First-principles data

Calculations on Cs2PdCl4 in P4/mmm with DFT-r2SCAN yield a calculated band gap of 2.01 eV.
Calculations on CaCrO4 in I41/amd with DFT-r2SCAN yield a calculated band gap volume deformation potential of 0.61 eV, a pressure derivative of the band gap of -7.8 meV per GPa and a calculated dE_g^dir/d ln V of 0.61 eV.